DFT results

crystal & case & method & remark & result \\
\hline
a regular N atom near the interface of Si3N4 on Si(001) & 0.1 Å into the Si from interface 1, total charge +1, reaction: H in a bond of the channel → H on the interface's N & r²SCAN + harmonic transition-state theory & one path at one site in one model; the products have a lower arrangement; only H's modes are counted; no tunnelling; not checked against measurements & hydrogen/deuterium rate ratio of the back reaction at 125 °C 5.0; hydrogen/deuterium rate ratio of the back reaction at 400 °C 2.6 \\
baddeleyite (zirconium oxide) & Ta incorporated on the Zr sublattice neighboring Y incorporated on the Zr sublattice, charge -1, spin 1/2, about C1 symmetry, nucleus: Zr with 7 O at 2.05 to 2.28 Å, 3.43 Å from the atom with the most spin & HSE06 & hardly checked against measurements for such a metal; the isotropic part is numerically unsure by about 3 MHz; the isotropic part lacks core polarization & ⁹¹Zr Fermi contact term A$_{iso}$ -12.0 MHz \\